Calculated properties

Crystal; Symmetry; Case; Theory; Remark; Result
AlCu₂Co; Immm; -0.75% biaxial strain in the (001) plane; PET-OMat-S (machine-learned potential); -; "energy difference ΔE with respect to the unstrained lattice 1.369 meV atom⁻¹; half-trace of the in-plane stress tensor (compression negative) -2.531 GPa"
lithium niobate (LiNbO₃); Pna2₁; +2.4% biaxial strain in the (001) plane; rSCAN; doubtful: it includes the strain energy of another functional's geometry; energy difference ΔE with respect to the unstrained lattice 8.023 meV atom⁻¹
CaScGa8; C2/m; +2.25% shear strain between [001] and [010]; DFT-PBEsol; -; "energy difference ΔE with respect to the unstrained lattice 0.652 meV atom⁻¹; shear stress 0.484 GPa"
molybdenum trioxide-II; P2₁/m; -0.5% uniaxial strain along [010]; rev-vdW-DF2; -; "energy difference ΔE with respect to the unstrained lattice 0.232 meV atom⁻¹; σ (uniaxial, tension positive) -1.116 GPa"
ordered Mg₀.₅Zn₀.₅O; Cm; +2% biaxial strain in the (100) plane; rigid-ion Morse (force field); -; "energy difference ΔE with respect to the unstrained lattice 3.334 meV atom⁻¹; half-trace of the in-plane stress tensor (compression negative) 1.905 GPa"
InTlAsBr; Fmmm; +2% biaxial strain in the (100) plane, other dimensions held; rVV10; doubtful: it includes the strain energy of another functional's geometry; energy difference ΔE with respect to the unstrained lattice -12.77 meV atom⁻¹
Si2GeSn; Pmm2; +1% biaxial strain in the (001) plane; DFT (r2SCAN); -; "energy difference ΔE with respect to the unstrained lattice 1.999 meV atom⁻¹; half-trace of the in-plane stress tensor (compression negative) 1.304 GPa"
SnHfSrBaO₆; F4̄3m; +1.5% uniaxial strain along [110], other dimensions held; DFT-PBEsol; -; "energy difference ΔE with respect to the unstrained lattice 2.626 meV atom⁻¹; σ (uniaxial, tension positive) 4.225 GPa"
AlGaInN₃; P3m1; +2.4% uniaxial strain along [0001]; MACE-MPA-0 (machine-learned potential); -; "energy difference ΔE with respect to the unstrained lattice 6.983 meV atom⁻¹; σ (uniaxial, tension positive) 7.166 GPa"
SnSi₅Ge₆; Pmm2; -0.75% uniaxial strain along [010]; GFN1-xTB (tight binding); -; "energy difference ΔE with respect to the unstrained lattice 0.399 meV atom⁻¹; σ (uniaxial, tension positive) -0.739 GPa"
ordered Ge₀.₂Si₀.₈; Cm; -1% biaxial strain in the (100) plane; Tersoff (force field); -; "energy difference ΔE with respect to the unstrained lattice 2.444 meV atom⁻¹; half-trace of the in-plane stress tensor (compression negative) -1.937 GPa"
CdZn3Se2Te2; Pm; +2.4% biaxial strain in the (001) plane, other dimensions held; Stillinger-Weber (force field); -; "energy difference ΔE with respect to the unstrained lattice 13.46 meV atom⁻¹; half-trace of the in-plane stress tensor (compression negative) 3.175 GPa"